Computed values

| formula | space group | case | method | remark | result |
|---|---|---|---|---|---|
| cubic Sr₄SiIBr₃ | P-43m | - | PBE | - | volume per atom 44.2 Å³ per atom |
| orthorhombic scandium tantalate (ScTaO₄) | Pnc2 | +1.6% uniaxial strain along [001], other dimensions held | PBEsol | - | E_strain 2.379 meV per atom; uniaxial stress (tension positive) 4.076 GPa |
| rhombohedral TaTi | R-3m | - | MACE-MPA-0 (machine-learned potential) | - | volume per atom 17.8 Å³ per atom |
| monoclinic PtFe₅Mn₂B₄ | Pm | - | LDA | - | mean distance d_avg of the 15 nearest atoms from the Pt site 2.515 Å |
| TaNbRu6 | P4/mmm | +1.2% shear strain between [001] and [110] | r²SCAN | - | mean nearest-neighbor separation 2.729 Å; distance from niobium to the closest atom in its first coordination shell 2.730 Å; maximum first-shell bond length around niobium 2.753 Å |
| monoclinic Al₂GaAsSb₂ | Pm | - | PW91 | - | volume per atom 28.2 Å³ per atom |
| monoclinic Ge₅SiP₆ | Cm | +1.2% uniaxial strain along [100] | LDA | doubtful: the gap is so narrow that the bands may be inverted | electron effective mass m* 0.28 m₀ |
| trigonal ordered In₀.₅Al₀.₅Sb | P3m1 | - | GW (G0W0 from PBE) | - | computed band gap Eg 1.01 eV |
| Hf2MoN3 | P-3m1 | -1.2% biaxial strain in the (0001) plane | PBE | - | density of states N(E) averaged over approximately EF ± 0.2 eV 0.448 states/eV per atom; E_strain 2.648 meV per atom; ⟨σ∥⟩ (tension positive) -3.296 GPa |
| Mg2Cd2Zn3S7 | R3m | - | SevenNet-0+D3(BJ) (machine-learned potential) | - | bulk modulus B0 64 GPa |
| NbReS₂Te₂ | - | ultrathin sheet, +1.2% biaxial strain in its plane | SevenNet-0 (machine-learned potential) | - | E_strain 2.127 meV per atom; mean in-plane stress (σxx + σyy)/2 (negative in compression) 0.816 N/m |
| GdYO2 | R3m | +2% biaxial strain in the (0001) plane | r2SCAN+rVV10 | - | Fermi velocity averaged over the Fermi surface 1.914 10⁵ m/s; max. atomic spin moment ms 6.896 μB |
| orthorhombic lithium manganese(III) oxide (LiMnO₂) | Pmmn | +1.5% biaxial strain in the (010) plane | PBEsol | - | net magnetization 0.00 μB/atom |
| Nb2Se5 | P2/m | - | LDA | - | density of states N(E) averaged over approximately EF ± 0.2 eV 0.651 states/eV per atom |
| monoclinic As₅SbSe₄Te₅ | Cm | - | revPBE | doubtful: the gap is so narrow that the bands may be crossed or inverted | computed band gap Eg 0.07 eV |
| trigonal Cd₃S₂Se | P3m1 | - | PET-MAD-S 1.6+D3(BJ) (machine-learned potential) | - | volume per atom 26.0 Å³ per atom |